Calculated properties

When the etch step (*Ge)2(*SiH)GeH + HCl(g) → (*Ge)2(*SiH)GeCl + H2(g) (HCl replacing H) on Si0.5Ge0.5(100)-(2×1), with one H on each dimer atom (1.22 nm² cell) is calculated with ωB97M-V//r2SCAN+rVV10 with a CCSD(T) cluster correction (remark: r2SCAN+rVV10 missed its lab check on barriers; one random arrangement of the alloy), the activation energy from the adsorbed state is 1.43 eV, the transition state energy with respect to the separated reactants is 1.22 eV, the reverse activation energy from the adsorbed products is 1.87 eV and the effective barrier including desorption, defined as the largest rise from any state to a later state is 1.43 eV. We ran r2SCAN+rVV10 on the reaction SiHCl3(g) → SiHCl2* + Cl* (dissociative adsorption) at the two atoms of one dimer (bare Si and bare Si) on hydrogen-covered Si(001)-(2×1) surface, apart from the reaction site, with one carbon atom in the nearest equivalent top-layer site that has no bond to the reaction site (2.36 nm² cell) (remark: this method missed its lab check on barriers) and found that its activation energy from the adsorbed state is 0.26 eV, its E_TS relative to separated reactants is -0.17 eV, its E_a,rev is 2.28 eV and its ΔE‡_overall, largest rise from any state to a subsequent one is 0.26 eV. When the etch step (*Si)(*SiH)2SiH + MeOH(g) → (*Si)(*SiH)2Si(OCH3) + H2(g) (MeOH replacing H) on Si(110), with one H on each top Si atom (1.25 nm² cell) is calculated with HSE06-D3(BJ)//r2SCAN+rVV10 with a ωB97M-V cluster correction (remark: r2SCAN+rVV10 missed its lab check on barriers), the activation energy from the adsorbed state is 1.70 eV, the TS energy relative to isolated reactants is 1.47 eV, the reverse activation energy relative to the adsorbed products is 2.18 eV and the overall reaction barrier, taken as the greatest climb from any state to a later one on the energy profile including desorption is 1.70 eV. We ran rev-vdW-DF2//r2SCAN+rVV10 on the reaction O-H* + Hf(MeCp)2Me(OMe) → O-Hf(MeCp)2Me* + MeOH (Hf(MeCp)2Me(OMe) = methoxo(methyl)bis(methylcyclopentadienyl)hafnium) on hydroxylated monoclinic ZrO2(-111), with 4.5 bridging OH per nm² (1.33 nm² cell) (remark: r2SCAN+rVV10 missed its lab check on barriers; a lower path may exist; includes a rearrangement of the surface) and found that its activation barrier from the adsorbed state is 0.58 eV. When the etch step (*O)2SiF2 + HF(g) → (*O)SiF3 + *OH (HF breaking the Si-O back bond; once the site has reacted with 1 HF) on amorphous SiO2 with 4.1 OH per nm² (at a site where one Si atom starts bonded to F at 1.57, F at 1.57, O at 1.61, O at 1.61 Å, 1.45 nm² cell) is calculated with RPBE//r2SCAN+rVV10 (remark: r2SCAN+rVV10 missed its lab check on barriers; one patch of a glass that a learned potential made; one site of one small amorphous model; the surface is metastable, as it has a lower form), the activation energy from the adsorbed state is 1.47 eV, the transition state energy with respect to the separated reactants is 1.14 eV and the reverse reaction barrier is 1.51 eV. When the etch step (*N)2Si(OH)2 + H2O(g) → (*N)Si(OH)3 + *NH (H2O breaking the Si-N back bond; once the site has reacted with 1 H2O) on amorphous Si3N4 functionalized with NH2 (4.3/nm²) and NH (4.3/nm²) (at the Si that starts bonded to O at 1.63, O at 1.66, N at 1.75 and N at 1.79 Å, whose 1.75 Å bond breaks, 1.16 nm² cell) is calculated with r2SCAN+rVV10 (remark: this method missed its lab check on barriers; its edge-sharing tetrahedra may be unusually reactive; one patch of a glass that a learned potential made; one site of one small amorphous model; the surface is metastable, as it has a lower form), the activation energy from the adsorbed state is 1.80 eV, the TS energy relative to isolated reactants is 1.19 eV and the E_a,rev is 1.13 eV. We ran r2SCAN+rVV10 on the reaction Ti(NMe2)4 → C8H23N4Ti* + H* (by C-H scission; Ti(NMe2)4 = tetrakis(dimethylamido)titanium) on clean W(110) surface (1.13 nm² cell) (remark: this method missed its lab check on barriers) and found that its activation barrier from the adsorbed state is 0.36 eV and its E_TS relative to the separated reactants is -3.48 eV. When the ligand transfer F* + SiCl2(CH3)2 → Cl* + SiFCl(CH3)2, which hands Cl to a top Al atom (originally bonded to 5 F) on α-AlF3(01-12), 5c site (1.92 nm² cell) is calculated with RPBE//r2SCAN+rVV10 (remark: r2SCAN+rVV10 missed its lab check on barriers), the activation energy from the adsorbed state is 0.54 eV, the transition state energy with respect to the separated reactants is 0.64 eV and the reverse activation energy from the adsorbed products is 0.20 eV. We ran rev-vdW-DF2//r2SCAN+rVV10 on the reaction PhPO3H2 → C6H6O3P* + H* (by O-H scission; PhPO3H2 = phenylphosphonic acid) on clean Ru(0001) surface (1.01 nm² cell) (remark: r2SCAN+rVV10 missed its lab check on barriers) and found that its activation barrier from the adsorbed state is 0.23 eV and its E_TS relative to the separated reactants is -3.07 eV. When the etch step *OH + *OH → *O + H2O(g) (H2O forming from OH and a neighbouring OH; once the site has reacted with 2 HCl) on bare (0001) surface of α-Al2O3 (1.37 nm² cell) is calculated with RPBE//r2SCAN+rVV10 (remark: not checked against measurements; the initial surface may have a lower form), the E_act is 1.13 eV, the reverse activation energy from the adsorbed products is 0.04 eV and the effective barrier including desorption, defined as the largest rise from any state to a later state is 1.61 eV. When the reaction PH3(g) → PH2* + H* (dissociative adsorption; PH2 goes to the Ga atom and H to the As atom) at two bonded surface atoms (bare Ga and bare As) on Al0.5Ga0.5As(110) surface without adsorbates (1.36 nm² cell) is calculated with RPBE//r2SCAN+rVV10 (remark: r2SCAN+rVV10 missed its lab check on barriers; one random arrangement of the alloy), the activation energy from the adsorbed state is 1.36 eV, the E_TS relative to separated reactants is 1.16 eV and the E_a,rev is 1.11 eV. When the ligand transfer O* + SO2Cl2 → O-SO2Cl* + Cl*, which hands Cl to a top Mo atom (originally bonded to 6 O) on bare (010) surface of α-MoO3 (1.29 nm² cell) is calculated with HSE06-D3(BJ)//r2SCAN+rVV10 (remark: not checked against measurements; a lower path may exist; the slab may be too thin), the activation energy from the adsorbed state is 2.83 eV, the transition state energy with respect to the separated reactants is 2.42 eV, the reverse reaction barrier is 2.03 eV and the max_(i<j) (E_j − E_i) along the reaction path is 2.83 eV. We ran HSE06-D3(BJ)//r2SCAN+rVV10 on the ligand transfer F* + SiBr4 → Br* + SiFBr3, which hands Br to a top Hf atom (originally bonded to 5 F and 1 O) on amorphous HfO2 film surface carrying 6.7 fluorine atoms per nm² (1.19 nm² cell) (remark: r2SCAN+rVV10 missed its lab check on barriers; a higher saddle may lie on the way; one patch of a glass that a learned potential made; the barrier may be largely the molecule's release from another site; the surface is metastable, as it has a lower form) and found that its activation energy from the adsorbed state is 0.94 eV, its transition state energy with respect to the separated reactants is -0.03 eV, its reverse activation energy from the adsorbed products is 1.10 eV and its effective barrier including desorption, defined as the largest rise from any state to a later state is 0.94 eV. We ran ωB97M-V//r2SCAN+rVV10 on the reaction AsH3(g) → AsH2* + H* (dissociative adsorption; AsH2 goes to the Ga atom and H to the As atom) at a threefold atom at the trench's edge and the dimer atom that it bears (bare Ga and bare As) on clean GaAs(001)-β2(2×4) (2.55 nm² cell) (remark: r2SCAN+rVV10 missed its lab check on barriers) and found that its activation energy from the adsorbed state is 1.37 eV, its E_TS relative to separated reactants is 0.68 eV and its E_a,rev is 1.72 eV. We ran optB88-vdW//r2SCAN+rVV10 on the reaction [C4H9S]* + Mo(PhEt)2 → [C4H9S]Mo(PhEt)* + PhEt (Mo(PhEt)2 = bis(ethylbenzene)molybdenum) at a full inhibitor layer of butanethiol (bound by BuSH → C4H9S* + ½ H2; 5.6 per nm²) on bare TiN(100) surface (1.78 nm² cell) (remark: not checked against measurements; from a constrained structure, not a true saddle; its electronic state is in doubt; the reference layer relaxed to a lower form) and found that its activation barrier from the adsorbed state is 6.30 eV. When the reaction CH3* + H* → CH4(g) (recombinative desorption) at two neighbouring top atoms (Ga-CH3 and Ga-H) on GaN (0001) (otherwise H-covered, in-plane strain: −3.0%) (H on three top atoms in four, 0.99 nm² cell) is calculated with rev-vdW-DF2//r2SCAN+rVV10 (remark: r2SCAN+rVV10 missed its lab check on barriers), the E_act is 2.32 eV and the reverse activation energy from the adsorbed products is 0.48 eV.